DFT results

| crystal | space group | case | functional | remark | result |
|---|---|---|---|---|---|
| tetragonal CuAlSnS4 | I-4 | - | r2SCAN | - | calculated band-gap energy 1.46 eV |
| rhombohedral ZrNb3C3 | R3m | - | r2SCAN | - | theoretical density 7.400 g/cm^3; mean NN distance 2.227 Å; unit-cell parameter a 3.177 Å; lattice constant c 31.27 Å; ⟨d_NN⟩ (Zr site, 3-fold coordination) 2.228 Å |
| orthorhombic ordered Hf0.25Ti0.75N | Pmm2 | - | HSE06 | doubtful: it includes the strain energy of another functional's geometry | ΔE_f -1.70 eV/atom |
| LaNiAl4Ge2 | R-3m | - | SevenNet-l3i5 (machine-learned potential) | - | lowest zone-center optical phonon frequency (negative if imaginary) 63.72 1/cm |
| cubic BeZn3Te4 | P-43m | +1.5% biaxial strain parallel to (001) | r2SCAN | without LO-TO splitting | highest Γ-point phonon frequency 401 1/cm |
| monoclinic Mo3Ir | P2/m | - | r2SCAN | - | density of states within about 0.2 eV of the Fermi energy 0.926 states/eV per atom; average v_F 4.250 10⁵ m/s |
| monoclinic BaSbAuTe3 | P2_1/m | - | PET-OMAD-S (machine-learned potential) | - | lowest zone-center optical phonon frequency (negative if imaginary) 23.94 1/cm |
| orthorhombic PbCd2Te3 | Pmn2_1 | - | LDA | - | calculated minimum direct band gap 1.263 eV |
| tetragonal ordered CuIn0.5Ga0.5Se2 | I-42m | - | LDA | - | volume 22.1 A^3/atom |
| Mg2GeSiAs4 | I-4 | - | HSE06 | - | compression modulus 63 GPa |
| trigonal TiSeTe | P-3m1 | - | HSE06+D3(BJ) | - | calculated band-gap energy 0.00 eV |
| cubic ordered Ba0.75Sr0.25O | Pm-3m | strained +4.5% in shear between [110] and [001] | optB88-vdW | - | strain energy E_s 5.228 meV per atom; shear stress 1.806 GPa |
| monoclinic SrGa4O7 | C2/c | uniaxial strain ∥ [001]: -0.8% | r²SCAN+D4 | - | calculated minimum direct band gap 3.225 eV |
| monoclinic ordered V5In0.5Ga0.5 | C2/m | +1% biaxial strain parallel to (100) | PBEsol | - | volume 13.8 A^3/atom |
| MoP | P-6m2 | -2% biaxial strain in the (11-20) plane | PET-OMat-S (machine-learned potential) | - | lowest zone-center optical phonon frequency (negative if imaginary) 394.3 1/cm |
| TiF4 | Fdd2 | - | SevenNet-0 (machine-learned potential) | - | volume 13.8 A^3/atom |
| orthorhombic Hg2ZnSSe2 | Imm2 | fixed Cd2ZnSSe2 cell | HSE06 | - | calculated band-gap energy 0.68 eV |
| SrCa3Ag6Ga2 | R3m | - | HSE06 | - | density of states within about 0.4 eV of the Fermi energy 0.414 states/eV per atom |
| Ba4PoTe3 | Pm-3m | - | PBEsol | - | m_h* (harmonic average over directions) 0.338 m_0; shear modulus (VRH average) 17.37 GPa; Young's modulus (Voigt–Reuss–Hill average) 43.96 GPa; maximum zone-centre vibrational frequency of the computational cell 99.81 1/cm; mixing enthalpy with respect to Fm-3m BaPo and Fm-3m BaTe 3.108 meV per atom; isotropic Poisson ratio (VRH) 0.265 |
| monoclinic Ta4Rh3Au5 | Cm | - | LDA | - | ΔE_f -0.23 eV/atom |
| PbSnSSe | R3m | at 1 GPa | PET-OMAD-S (machine-learned potential) | - | lowest zone-center optical phonon frequency (negative if imaginary) 42.20 1/cm |
| tetragonal NaMgBN2 | I-4m2 | - | LDA | - | calculated band-gap energy 1.86 eV |
| monoclinic Sr2PN | Cm | - | SOGGA | doubtful: the cell and its end members may not have kept one structure | mixing enthalpy with respect to C2/m SrN and C2/m SrP 100.0 meV per atom |
| tetragonal LaAuAlSi2 | I4mm | - | r2SCAN | - | (ρλ)_c 37.58 10⁻¹⁶ Ω m² |
| hexagonal GdNiAs | P6_3/mmc | - | PBEsol | - | density of states within about 0.2 eV of the Fermi energy 0.369 states/eV per atom; spin polarization near E_F 35.14 %; shear modulus (VRH average) 53.89 GPa; Young's modulus (Voigt–Reuss–Hill average) 139.9 GPa; c11 218.4 GPa; c12 107.4 GPa |
| orthorhombic Ag4Zn2Ge | Cmmm | - | PET-OMat-S (machine-learned potential) | without LO-TO splitting | highest Γ-point phonon frequency 185 1/cm |
| PtPdCo2 | Cmmm | - | r2SCAN | - | total magnetic moment per atom 1.21 μB/atom |
| NbVW | P-3m1 | +1.8% shear strain between [0001] and [1-100] | PBEsol | - | lowest zone-center optical phonon frequency (negative if imaginary) 133.7 1/cm |
| tetragonal Ti3MoCu2 | P4/mmm | - | PET-OMat-S (machine-learned potential) | - | c44 37.99 GPa; isotropic Poisson ratio (VRH) 0.367; v_L (polycrystal) 5.215 km/s; transverse wave speed c_T in a polycrystalline solid 2.387 km/s; Debye temperature Θ_D from the average sound velocity 324.4 K |
| chalcopyrite CdGeP2 | I-42d | -2% biaxial strain in the (110) plane | MACE-MPA-0 (machine-learned potential) | - | lowest zone-center optical phonon frequency (negative if imaginary) 54.41 1/cm |
| TiRuSi | P-62m | on the lattice of TiCoSi | PBEsol | - | density of states within about 0.2 eV of the Fermi energy 0.527 states/eV per atom |
| Cu2Ga2Se3S | C2 | - | AM05+U | - | volume 20.8 A^3/atom |